Calculated properties

rhombohedral Cu8Al7BO16 (R-3m, No. 166), (01-12) surface by r2SCAN => surface energy 0.6 J m⁻²
ferroelectric LN (R3c, No. 161), (11-23) surface by r2SCAN => surface energy 1.2 J m⁻²
Ga7AlP8 (F-43m), (100) surface by r2SCAN => surface energy 1.2 J m⁻²
triclinic ordered NiGe0.125Si0.875 (P-1, No. 2), (11-2) surface, spin polarization neglected by r2SCAN => surface energy 1.8 J m⁻²
hexagonal FeCo6Ge (P-6m2, No. 187), (11-20) surface by r2SCAN (remark: perhaps lowered by a distortion) => surface energy 1.8 J m⁻²
MgSbF5 (Pnma), (100) surface by r2SCAN => surface energy 0.2 J m⁻²
rhombohedral Ti15MoS32 (R-3m, No. 166), (02-21) surface by r2SCAN => surface energy 0.6 J m⁻²
orthorhombic BaPdBi (Pnma, No. 62), (101) surface by PBEsol => surface energy 0.5 J m⁻²
tetragonal CaB2C2 (I4/mcm, No. 140), (101) surface by r²SCAN+rVV10 => surface energy 1.7 J m⁻²
cubic Ti3GaC (Pm-3m, No. 221), (310) surface by r2SCAN => surface energy 2.4 J m⁻²
trigonal Ni15BeSi24 (P3m1, No. 156), (20-21) surface, spin polarization neglected by r2SCAN => surface energy 1.7 J m⁻²
Zr2BN (R-3m), (10-14) surface by r2SCAN => surface energy 1.6 J m⁻²
rhombohedral TlScTe2 (R-3m, No. 166), (0001) surface by r2SCAN => surface energy 0.2 J m⁻²
orthorhombic Cu2MgSnSe4 (copper magnesium tin selenide) (Pmn2_1, No. 31), (110) surface by r2SCAN => surface energy 0.3 J m⁻²
Ag2BeSnS4 (I-42m), (001) surface by r2SCAN => surface energy 0.5 J m⁻²
Ba2CuScO4 (P4/mmm), (100) surface by r²SCAN+rVV10 => surface energy 1.1 J m⁻²
orthorhombic CaLaGe3 (Cmcm, No. 63), (111) surface by r2SCAN => surface energy 0.6 J m⁻²
tetragonal Cr5B3 (I4/mcm, No. 140), (112) surface, spin polarization neglected by r2SCAN => surface energy 3.5 J m⁻²
tetragonal Ti2Si (I4/mcm, No. 140), (201) surface by r2SCAN => surface energy 2.5 J m⁻²
tetragonal ScIrAl5 (P4/mmm, No. 123), (001) surface by r2SCAN => surface energy 1.5 J m⁻²
NdMg2Ag (Fm-3m), (100) surface by r2SCAN => surface energy 0.9 J m⁻²
FeSi2 (Cmce), (211) surface, no spin by r2SCAN => surface energy 2.2 J m⁻²
tetragonal In2SbSe (P4/mmm, No. 123), (001) surface by r2SCAN => surface energy 0.4 J m⁻²
rhombohedral Ta8Ru (R-3, No. 148), (10-11) surface by r²SCAN+rVV10 => surface energy 3.2 J m⁻²
KAg2SbS4 (I-42m), (100) surface by r²SCAN+rVV10 => surface energy 0.3 J m⁻²
ZrGa3 (I4/mmm), (213) surface by r2SCAN => surface energy 1.4 J m⁻²
orthorhombic Cu2GeTe2S (Imm2, No. 44), (101) surface by r2SCAN => surface energy 0.3 J m⁻²
hexagonal ScCuGe (P-62m, No. 189), (11-21) surface by r2SCAN => surface energy 1.5 J m⁻²
Sr8As5Te (I-4), (100) surface by r²SCAN+rVV10 => surface energy 0.7 J m⁻²
PuNi3-type NdIr3, (10-11) surface by r2SCAN => surface energy 2.0 J m⁻²
BiSc(BO3)2 (R-3), (10-14) surface by r²SCAN+rVV10 => surface energy 0.8 J m⁻²
B2 MgAu, (221) surface by r2SCAN => surface energy 1.0 J m⁻²